The solute Si on the (111) surface of Co (Fm-3m) (unreconstructed, with the B step (close-packed, with a triangular microfacet), on the vicinal (332) surface with terraces 11.3 Å wide, one Si per 7.3 Å of step, with Si in place of a top-layer Co atom in the terrace's middle) was studied in DFT (PBEsol), where its magnetic moment of Si equals 0.1 μB.